Computed values

optPBE-vdW gives the (010) surface of La-Ir-Al compound LaIrAl in No. 62 (film 4.2 angstroms in thickness) a work function Φ of 2.62 eV.